Simulation summary

Compound & Case & Functional & Bond length from Pb to hydroxide [Å] & Shortest bond length from Pb to water [Å] & Longest bond length from Pb to water [Å] \\
\hline
[Pb(OH)(H$_{2}$O)$_{4}$]⁺(aq) & roughly square pyramidal, singlet & B3LYP-D4/C-PCM with no outer waters & 2.225 & 2.615 & 2.786 \\